Computed values

- Al₄Sb₃As (P4̄3m), Al-site Ag, an ordered alloy: HSE06 distance between Ag and its nearest neighbor As in the 0 charge state 2.54 Å, off-centre displacement of the Ag atom at charge 0 0.16 Å